formula, case, functional, remark, ΔH_f (q = 0) [eV], ΔH_f (q = -1) [eV]
interstitial H near the Si(001)/Si3N4 interface, "0.3 Å into the Si from interface 2, bonded to 1 N at charge +1, bonded to 1 N at charge -1, Fermi level at the VBM of Si, against H2 molecules", HISS, "one site in one model; the H stays a proton, with its electrons on the stack's own atoms; not checked against measurements", 0.37, 1.90